Calculated properties

| Crystal | Symmetry | Case | Method | Result |
|---|---|---|---|---|
| rhombohedral Sc₃AlN₄ | R3̄m, rhombohedral | - | PBE0 | computed maximum bandgap in the neighbourhood of the Fermi energy 1.929 eV; computed ε(lowest unoccupied) − ε(highest occupied) 1.929 eV |
| trigonal HfSSe | P3m1, trigonal | ultrathin sheet, 3-layer slab | PBE+D3(BJ) | CBM depth below vacuum 5.07 eV |
| zinc blende aluminum nitride | - | neutral nitrogen vacancy, supercell of 54 atoms | r2SCAN+rVV10 | total magnetic moment per cell 1 Bohr magnetons; maximum atom-resolved spin moment 0.016 Bohr magnetons |
| Ru2Pt5Ge2Si2 | P3m1 | - | MS2 | density of states N(E) averaged over approximately EF ± 0.4 eV 0.462 states/eV per atom |